{"compound": "MnInO3", "space_group": "P63/mmc", "method": "r2SCAN+U and PBEsol+U", "frequency of the strongest IR mode [cm^-1]": 305, "integrated IR intensity (strongest peak) [km/mol]": 2075, "total IR intensity [km/mol]": 4903, "maximum polar-mode LO frequency ωLO [cm^-1]": 677}
{"compound": "schafarzikite-type MgSb2O4", "method": "r2SCAN", "frequency of the strongest IR mode [cm^-1]": 564, "integrated IR intensity (strongest peak) [km/mol]": 1427, "total IR intensity [km/mol]": 4952, "maximum polar-mode LO frequency ωLO [cm^-1]": 730}
{"compound": "Ni2ZnAsO6", "space_group": "P1", "method": "r2SCAN+U and HSE06", "frequency of the strongest IR mode [cm^-1]": 576, "integrated IR intensity (strongest peak) [km/mol]": 944, "total IR intensity [km/mol]": 6102, "maximum polar-mode LO frequency ωLO [cm^-1]": 722}
{"compound": "BiCa2Ba2SbS", "space_group": "I4mm", "method": "r2SCAN+rVV10 and r2SCAN", "frequency of the strongest IR mode [cm^-1]": 386, "integrated IR intensity (strongest peak) [km/mol]": 758, "total IR intensity [km/mol]": 2400, "maximum polar-mode LO frequency ωLO [cm^-1]": 398}
{"compound": "SrNi2F6", "space_group": "P-31m", "method": "r2SCAN+U and HSE06", "frequency of the strongest IR mode [cm^-1]": 368, "integrated IR intensity (strongest peak) [km/mol]": 1065, "total IR intensity [km/mol]": 1807, "maximum polar-mode LO frequency ωLO [cm^-1]": 502}
{"compound": "double perovskite Ba2NaIO6", "method": "r2SCAN", "frequency of the strongest IR mode [cm^-1]": 673, "integrated IR intensity (strongest peak) [km/mol]": 1893, "total IR intensity [km/mol]": 4924, "maximum polar-mode LO frequency ωLO [cm^-1]": 734}
{"compound": "Cu2SrO2", "space_group": "I41/amd", "method": "r2SCAN", "frequency of the strongest IR mode [cm^-1]": 590, "integrated IR intensity (strongest peak) [km/mol]": 582, "total IR intensity [km/mol]": 1788, "maximum polar-mode LO frequency ωLO [cm^-1]": 653}
{"compound": "Na2NiH6", "space_group": "Fm-3m", "method": "r2SCAN", "frequency of the strongest IR mode [cm^-1]": 1789, "integrated IR intensity (strongest peak) [km/mol]": 4018, "total IR intensity [km/mol]": 4657, "maximum polar-mode LO frequency ωLO [cm^-1]": 1858}
{"compound": "CdSbS2Cl", "space_group": "Pnma", "method": "r2SCAN", "frequency of the strongest IR mode [cm^-1]": 100, "integrated IR intensity (strongest peak) [km/mol]": 1014, "total IR intensity [km/mol]": 2229, "maximum polar-mode LO frequency ωLO [cm^-1]": 340}
{"compound": "cubic In2O3", "method": "r2SCAN", "frequency of the strongest IR mode [cm^-1]": 358, "integrated IR intensity (strongest peak) [km/mol]": 1304, "total IR intensity [km/mol]": 3166, "maximum polar-mode LO frequency ωLO [cm^-1]": 614}
{"compound": "Cu2LaO4", "space_group": "C2/c", "method": "r2SCAN and HSE06", "frequency of the strongest IR mode [cm^-1]": 565, "integrated IR intensity (strongest peak) [km/mol]": 749, "total IR intensity [km/mol]": 3957, "maximum polar-mode LO frequency ωLO [cm^-1]": 661}
{"compound": "InSbS4", "space_group": "P2/m", "method": "r2SCAN+rVV10 and r2SCAN", "frequency of the strongest IR mode [cm^-1]": 193, "integrated IR intensity (strongest peak) [km/mol]": 1150, "total IR intensity [km/mol]": 2309, "maximum polar-mode LO frequency ωLO [cm^-1]": 353}
{"compound": "TiBaF5", "space_group": "C2/c", "method": "r2SCAN+U and HSE06", "frequency of the strongest IR mode [cm^-1]": 541, "integrated IR intensity (strongest peak) [km/mol]": 865, "total IR intensity [km/mol]": 2395, "maximum polar-mode LO frequency ωLO [cm^-1]": 680}
{"compound": "TaCu2AgS4", "space_group": "P-42m", "method": "r2SCAN", "frequency of the strongest IR mode [cm^-1]": 400, "integrated IR intensity (strongest peak) [km/mol]": 313, "total IR intensity [km/mol]": 463, "maximum polar-mode LO frequency ωLO [cm^-1]": 410}
{"compound": "SrMg2P2O8", "space_group": "P-3", "method": "r2SCAN", "frequency of the strongest IR mode [cm^-1]": 999, "integrated IR intensity (strongest peak) [km/mol]": 3207, "total IR intensity [km/mol]": 7582, "maximum polar-mode LO frequency ωLO [cm^-1]": 1262}
{"compound": "Al2FeTeO8", "space_group": "Cmmm", "method": "r2SCAN+U and HSE06", "frequency of the strongest IR mode [cm^-1]": 507, "integrated IR intensity (strongest peak) [km/mol]": 2987, "total IR intensity [km/mol]": 11732, "maximum polar-mode LO frequency ωLO [cm^-1]": 875}
{"compound": "Ca2Ba2SbAsO", "space_group": "I4mm", "method": "r2SCAN+rVV10 and r2SCAN", "frequency of the strongest IR mode [cm^-1]": 288, "integrated IR intensity (strongest peak) [km/mol]": 1500, "total IR intensity [km/mol]": 3508, "maximum polar-mode LO frequency ωLO [cm^-1]": 343}
{"compound": "Sr10MgRu4O20", "space_group": "I4/m", "method": "r2SCAN and HSE06", "frequency of the strongest IR mode [cm^-1]": 656, "integrated IR intensity (strongest peak) [km/mol]": 12280, "total IR intensity [km/mol]": 53521, "maximum polar-mode LO frequency ωLO [cm^-1]": 770}
{"compound": "MoTeO6", "space_group": "R-3", "method": "r2SCAN", "frequency of the strongest IR mode [cm^-1]": 674, "integrated IR intensity (strongest peak) [km/mol]": 5597, "total IR intensity [km/mol]": 17511, "maximum polar-mode LO frequency ωLO [cm^-1]": 896}
{"compound": "W2MoS6", "space_group": "P3m1", "method": "r2SCAN+rVV10 and r2SCAN", "frequency of the strongest IR mode [cm^-1]": 385, "integrated IR intensity (strongest peak) [km/mol]": 38.5, "total IR intensity [km/mol]": 58.4, "maximum polar-mode LO frequency ωLO [cm^-1]": 473}
{"compound": "21H-SiC", "method": "r2SCAN", "frequency of the strongest IR mode [cm^-1]": 800, "integrated IR intensity (strongest peak) [km/mol]": 1217, "total IR intensity [km/mol]": 2583, "maximum polar-mode LO frequency ωLO [cm^-1]": 978, "lab value": "SiC (cubic, F-43m): zone-centre LO phonon 972 cm⁻¹"}
{"compound": "Cd3Mg2TeS4", "space_group": "I-4m2", "method": "r2SCAN+rVV10 and r2SCAN", "frequency of the strongest IR mode [cm^-1]": 314, "integrated IR intensity (strongest peak) [km/mol]": 804, "total IR intensity [km/mol]": 3085, "maximum polar-mode LO frequency ωLO [cm^-1]": 377}
{"compound": "SnBe2SiAs4", "space_group": "I-4", "method": "r2SCAN", "frequency of the strongest IR mode [cm^-1]": 495, "integrated IR intensity (strongest peak) [km/mol]": 615, "total IR intensity [km/mol]": 1923, "maximum polar-mode LO frequency ωLO [cm^-1]": 552}
{"compound": "RuOF", "space_group": "P42/m", "method": "r2SCAN and HSE06", "frequency of the strongest IR mode [cm^-1]": 425, "integrated IR intensity (strongest peak) [km/mol]": 667, "total IR intensity [km/mol]": 1410, "maximum polar-mode LO frequency ωLO [cm^-1]": 758}